Calculated properties

DFT (r2SCAN) run on S segregated to the Σ3(110) twist grain boundary of bcc Mo, one solute atom per 0.84 nm² (remark: this method missed its lab check) finished: lowest segregation energy, referenced to a substitutional site in bulk Mo (negative values favour segregation) = -0.63 eV